SevenNet-l3i5 (machine-learned potential) predicts that tetragonal Zr₂TiN₂O (I4/mmm) (remark: without LO-TO splitting) has a maximum zone-center phonon frequency (no LO-TO splitting) of 565 cm^-1. PBE+U gives Rb2K2V5O12 (P-3m1) a maximum local spin moment of 2.370 Bohr magnetons. GGA-PBE gives cubic Be₄TeSe₃ (P-43m) a me* of 0.32 m_0. HSE06@PBE gives orthorhombic Ba₂CdHgS₄ (Pmn2₁) a theoretical minimum direct band gap of 2.396 eV. GGA-PBE predicts that La3ScO6 (Amm2) has a theoretical minimum direct band gap of 3.811 eV. r²SCAN predicts that a two-dimensional structure of SnHgSeTe (remark: doubtful) has a conduction band minimum below the vacuum level of 4.51 eV. WC gives orthorhombic Cd₄SeTe₃ (Pmm2) (ε_biax = -4.5% in the (100) plane) a mh* (harmonic average over directions) of 0.135 m_0. r2SCAN+rVV10 gives tetragonal Pb₂CrN₂ (I4/mmm) a net magnetization of 0.41 μ_B/atom. PBE+D3(BJ) predicts that trigonal AgSbBr₄ (P3m1) has a mh* (harmonic average over directions) of 1.087 m_0. r²SCAN predicts that tetragonal Sr₂TiSnO₆ (P4/mmm) has a ρ of 5.708 g cm⁻³, a mean distance to the closest neighbouring atom of 2.131 Å, an a-axis lattice constant of 3.999 Å, a c-axis lattice parameter of 7.966 Å and an average Ti-site bond length (6 nearest neighbors) of 1.975 Å. r2SCAN+rVV10 gives orthorhombic Hf₂WVO₈ (Cmmm) a cell volume per atom of 11.8 Å^3/atom. GGA-PBE predicts that trigonal PbCdS₂ (P3m1) has a cell volume per atom of 30.7 Å^3/atom.